We ran r²SCAN on a Ge dangling bond (Ge_3≡Ge•) with added H near the GeO2/Ge(110) interface (depth in Ge = 0.9 Å, relative to interface 1) (remark: one site in one model; this method missed its lab check) and found that its Ge–H separation at charge state 0 is 1.529 angstrom, its harmonic Ge-H stretch wavenumber, charge state 0 is 2103 cm⁻¹, its anharmonic Ge–H stretching frequency, charge state 0 is 2035 cm⁻¹, its harmonic ω(Ge-D) at charge state 0 is 1498 cm⁻¹ and its anharmonic fundamental Ge–²H stretch wavenumber, charge state 0 is 1463 cm⁻¹.